* Ga<sub>4</sub>Se<sub>3</sub> [Pnnm]: r²SCAN's bands fitted to HSE06's (with spin-orbit coupling) band gap used in the calculation (HSE06 with spin-orbit coupling) 1.09 eV
* Zn2OTe [I-42d]: r2SCAN meta-GGA bulk modulus K 84 GPa